Calculated properties

Crystal	Symmetry	Functional	ρ × λ (worst axis) [×10⁻¹⁶ Ω m²]
Cr3NiN	P21/m	r²SCAN	52.7